Computed values

Formula  System  Theory  Remark  Result
the reaction CHCHCH* → C2H2* + CH* on Rh(100)  -  rev-vdW-DF2  not checked against measurements  energy of reaction with all species adsorbed separately -0.71 eV
the reaction Ti(CH3)2Cp2* → Ti(CH3)Cp2* + CH3* on N/Ti-terminated TiN(100)  -  optB88-vdW//rev-vdW-DF2  this method puts whole depositions too far uphill  energy of reaction with all species adsorbed separately -0.47 eV
the reaction Ni(CH3CH(CH3)NCHCHNC(CH3)CH3)(iPr-dad)* → Ni(iPr-dad)* + CH3CH(CH3)NCHCHNC(CH3)CH3* on Ni/Si-terminated NiSi(010) (axes b < a < c)  iPr-dad: 1,4-diisopropyl-1,4-diazabutadiene  optB88-vdW//rev-vdW-DF2  this method puts whole depositions too far uphill; the surface itself rearranges  energy of reaction with all species adsorbed separately -1.77 eV
bare (100)-oriented MgO substrate  etch step SF4(g) → F (on 1 Mg) + SF3 (on 2 Mg and 1 O), with the surface's Mg-O parted (SF4 breaking its S-F bond), supercell cross-section 1.41 nm²  HSE06-D3(BJ)//r²SCAN+rVV10  not checked against measurements  E(product) − E(separated reactants) -0.94 eV
breakdown of CHC(CF3)(O)O already adsorbed on iridium (100) into CF3C(O)O* and CH*  -  rev-vdW-DF2  not checked against measurements  energy of reaction with all species adsorbed separately -1.18 eV
CH4* ⟶ CH3* + H* on a 5.4 nm⁻² CH3-precovered, Si-terminated CoSi2(111) surface  cell cross-section 1.12 nm^2  r²SCAN+rVV10//rev-vdW-DF2  not checked against measurements; the surface itself rearranges; the layer rearranges into a lower form than its reference  energy of reaction with all species adsorbed separately -0.55 eV
In2O3 (amorphous)  reaction In-O + NH3 → In-NH2 + H-O of one molecule with one In-O bond, single representative site, r(In–O) = 2.15 Å, 5 O on the attacked In, 4 In on the leaving O, angles to the bond 99°/102°/107°  r²SCAN on r²SCAN+rVV10 geometries  the same calculation in r2SCAN+rVV10 missed its lab check on reaction energies; a learned potential made the glass; other bonds change too; the search is unsure in glasses with a metal; the attacked bond doesn't fully break  overall reaction energy from the free gas molecule and guest-free glass to the product (negative if downhill) 1.87 eV
Si(100)-(2×1), with one H on each dimer atom  etch step (*Si)2(*SiH)Si(NH2) + HCl(g) → (*Si)2SiCl(NH2) + *SiH2 (HCl breaking the Si-Si dimer bond), 1.18 nm² cell  HSE06-D3(BJ)//r²SCAN+rVV10  not checked against measurements  E(product) − E(separated reactants) -1.01 eV
SiF4* → SiF3* + F* on the Si-terminated Mo5Si3(110) surface  -  optB88-vdW//rev-vdW-DF2  not checked against measurements  energy of reaction with all species adsorbed separately -0.44 eV
amorphous SiOCN containing 11 atomic percent hydrogen (modeled as Si40O40N18C10H14)  reaction Si-C + CH3OH → Si-OCH3 + H-C of one molecule with one Si-C bond, Si–C scission at a site chosen as representative, 1.86 Å bond, target Si bound to 2 O, 1 N and 1 C, leaving-group C to 2 H and 2 Si at 109°, 110° and 112° to the cleaved bond  PBE0-D3(BJ) on r²SCAN+rVV10 geometries  the same calculation in r2SCAN+rVV10 missed its lab check on reaction energies; the glass is a bond-switching model; other bonds change too  overall reaction energy from the free gas molecule and guest-free glass to the product (negative if downhill) 1.47 eV
otherwise hydrogen-covered germanium (001)-(2×1) surface  reaction I* + H* → HI(g) (recombinative desorption) at neighbouring atoms of two dimers in one row (Ge-I and Ge-H), periodic surface cell, 2.56 nm²  HSE06-D3(BJ)//r²SCAN+rVV10  not checked against measurements  overall reaction energy, products separated 2.78 eV
elementary step CH2CHCC* → CHCHCC* + H* at the Al/Ru-terminated (110) surface of RuAl  -  r²SCAN+rVV10//rev-vdW-DF2  not checked against measurements; the slab's lower magnetic state isn't used  energy of reaction with all species adsorbed separately -0.40 eV
bare Ta(110)  reaction Et* + H* → C2H6 (ligand's removal by adsorbed hydrogen; following C2H6 → Et* + H*), 1.23 nm² cell  rev-vdW-DF2//r²SCAN+rVV10  not checked against measurements  overall reaction energy, products separated 1.36 eV; surface reaction energy excluding product desorption 1.17 eV; energy of desorption of the gaseous product 0.19 eV
Al(CH3CH(CH2)CH3)3I* ⟶ Al(CH3CH(CH2)CH3)3* + I* over Al/Cu-terminated η2-CuAl(001) (cell axes b < c < a)  -  optB88-vdW//rev-vdW-DF2  this method puts whole depositions too far uphill; a pose with a barely broken bond is lower  energy of reaction with all species adsorbed separately -0.31 eV
the reaction CCCC(C)O* → CCCCC* + O* on Al/Cu-terminated θ-CuAl2(101)  -  optB88-vdW//rev-vdW-DF2  not checked against measurements; the surface itself rearranges  energy of reaction with all species adsorbed separately -1.11 eV
the reaction CH3NH2* → CH2NH2* + H* on Al-terminated Ni2Al3(10-11)  -  rev-vdW-DF2  not checked against measurements  energy of reaction with all species adsorbed separately -0.47 eV
bond-breaking step HCOOH* → HCOO* + hydrogen adatom on ruthenium (0001) with a preadsorbed CH3 density of 5.9 nm⁻²  cell cross-section 1.02 nm^2  rev-vdW-DF2  not checked against measurements  energy of reaction with all species adsorbed separately -1.31 eV
reaction Zr(CH3)2Cp2* + H* → Zr(CH3)Cp2* + CH4* on Al-terminated D023-ZrAl3(110)  -  rev-vdW-DF2  this method puts whole depositions too far uphill  energy of reaction with all species adsorbed separately -0.92 eV
reaction Mo(CH2CHCH2)Cp(CO)2* → MoCp(CO)2* + CH2CHCH2* on Mo(111)  -  rev-vdW-DF2  this method puts whole depositions too far uphill  energy of reaction with all species adsorbed separately -0.61 eV
the reaction CH3C(CH3)CH3* → CH3C(CH2)CH3* + H* on Al-terminated NiAl(100)  -  r²SCAN+rVV10//rev-vdW-DF2  not checked against measurements  energy of reaction with all species adsorbed separately -0.44 eV
4H-SiC(0001), with one H on each top Si atom  etch step (*C)3Si• + CF3I(g) → (*C)3SiI + CF3(g) (the dangling bond taking I from CF3I), 0.98 nm² cell  rev-vdW-DF2//r²SCAN+rVV10  not checked against measurements; on the hexagonally stacked one of this polytype's two terraces  net energy change from isolated reactants to isolated products -0.88 eV; final-state energy relative to the separated reactants (products still adsorbed) -0.98 eV; desorption energy E_des of the volatile product 0.10 eV
amorphous SiBCN with 8% H (modelled as Si28B24N54C8H10)  reaction Si-N + CH3OH → Si-OCH3 + H-N of one molecule with one Si-N bond, at one 1.79 Å bond picked as typical, with the attacked Si bonded to 4 N, and the leaving N to 3 Si at angles of 114° and 132° to the bond  r²SCAN+rVV10  this method missed its lab check on reaction energies; the glass is a bond-switching model; other bonds change too; this glass's gap and easiest reactions may be those of defects; the attacked bond doesn't fully break  overall reaction energy from the free gas molecule and guest-free glass to the product (negative if downhill) 1.70 eV
β-Si3N4(10-10) with 4.5 NH2 and 4.5 NH per nm²  etch step (*N)SiF3 + HCl(g) → *NH + SiClF3(g) (HCl breaking the last Si-N back bond; once the site has reacted with 2 HF; the site also has a dative bond to *NH2), 1.32 nm² cell  rev-vdW-DF2//r²SCAN+rVV10  not checked against measurements  net energy change from isolated reactants to isolated products 0.11 eV
otherwise unpassivated GaSb(110) surface  reaction CH3* + H* → CH4(g) (recombinative desorption) at two top atoms that face each other across a trough (Ga-CH3 and Sb-H), periodic surface cell, 1.58 nm²  rev-vdW-DF2//r²SCAN+rVV10  not checked against measurements  overall reaction energy, products separated -0.81 eV; surface reaction energy excluding product desorption -0.95 eV; energy of desorption of the gaseous product 0.14 eV